Ga4Al3As6Sb (Cm), neutral As-on-Al antisite (site 1 of 3), 56-atom cell by mBEEF (remark: doubtful) -> cell spin magnetic moment 0.188 μB, largest single-site spin moment (m_max) 0.021 μB
orthorhombic RbO4Br (Pnma), neutral H at an interstitial site, supercell of 48 atoms by vdW-DF-C09 -> cell spin magnetic moment 1 μB, largest single-site spin moment (m_max) 0.540 μB
MgMoN2 (P63/mmc), Au substituting for Mg, 1 in 8 by mBEEF (remark: doubtful) -> cell spin magnetic moment 0.399 μB, largest single-site spin moment (m_max) 0.139 μB
cubic AlMn (Pm-3m), substitutional Ti impurity at the Mn site, 1 out of 16 by DFT (r2SCAN) (remark: doubtful) -> cell spin magnetic moment 50.09 μB
monoclinic AuSrO2 (C2/m), substitutional P impurity at the O site (4-fold site), 1 out of 12 by PBEsol+SOC -> cell spin magnetic moment 0.984 μB, largest single-site spin moment (m_max) 0.269 μB, largest absolute orbital contribution to an atom's magnetic moment 0.017 μB
Li6CoO4 (P42/nmc), Cd substituting for Li (site 2 of 2), 1 in 24 by PBEsol+U -> cell spin magnetic moment 11 μB, largest single-site spin moment (m_max) 2.650 μB
rhombohedral GaIn4N5 (R3m), neutral N vacancy (site 3 of 5), supercell of 30 atoms by DFT (r2SCAN) (remark: doubtful: the moment doesn't fit the electron count, so bands are partly filled on this k-mesh) -> cell spin magnetic moment 0.511 μB, largest single-site spin moment (m_max) 0.029 μB
cubic Ni7Mn (Fm-3m), substitutional Ti impurity at the Mn site, 1 out of 4 by DFT (r2SCAN) (remark: doubtful) -> cell spin magnetic moment 29.12 μB
ScBiTe3, neutral Sc vacancy in a sheet, 35-atom cell by WC (remark: doubtful: the moment doesn't fit the electron count, so bands are partly filled on this k-mesh) -> cell spin magnetic moment 2.279 μB, largest single-site spin moment (m_max) 0.472 μB
monoclinic Al3B5N5P3 (Cm), neutral Al vacancy (site 3 of 3), supercell of 32 atoms by HSE06+D3(BJ) (remark: doubtful) -> cell spin magnetic moment 0.500 μB, largest single-site spin moment (m_max) 0.203 μB
rhombohedral Sb2Se2Te (R-3m), substitutional Pd impurity at the Sb site, 1 out of 14 by rVV10 (remark: doubtful) -> cell spin magnetic moment 0.222 μB, largest single-site spin moment (m_max) 0.067 μB
monoclinic WNiO4 (P2/c), substitutional Au impurity at the Ni site, 1 out of 4 by r²SCAN+rVV10 (remark: not the ground state) -> cell spin magnetic moment 7 μB, largest single-site spin moment (m_max) 1.684 μB
monoclinic Pb8S5Se3 (P2/m), substitutional P impurity at the Se site (site 1 of 2), 1 out of 6 by DFT (PBEsol) (remark: doubtful) -> cell spin magnetic moment 0.198 μB, largest single-site spin moment (m_max) 0.045 μB
LiBaOH (P4/nmm), neutral O vacancy, 32-atom cell by DFT (PBEsol) (remark: doubtful) -> cell spin magnetic moment 0.148 μB, largest single-site spin moment (m_max) 0.007 μB
K2UO4 (I4/mmm), neutral K vacancy, 35-atom cell by PBEsol+U (remark: doubtful) -> cell spin magnetic moment 0.935 μB
AgC6F5 (Cmcm), B substituting for C (site 1 of 4), 8.33% B by rVV10 (remark: doubtful: two programs disagree under rVV10) -> cell spin magnetic moment 0.500 μB